DFT results

| formula | case | theory | remark | piezoelectric constant d33,f of a clamped film (along its normal) [pm/V] |
|---|---|---|---|---|
| vacancy-compensated Be-doped Pca2₁ HfO2, Be on 3.12% of cation sites and vacancies on 1.56% of O sites | ε_biax = 0%, (111) film, one Hf31BeO63 SQS, monodomain, axes: 1 long, 3 along P (P = 0 in fluorite) | PBEsol | not checked against measurements | -1.56 |
| Zn/Ti co-substituted wurtzite AlN with cation-site fractions of 16.7% Zn and 16.7% Ti | (0001) film, -3% epitaxial strain, one Al32Zn8Ti8N48 SQS supercell, single-domain state | PBEsol | the same calculation in r2SCAN+rVV10 missed its lab check | 2.58 |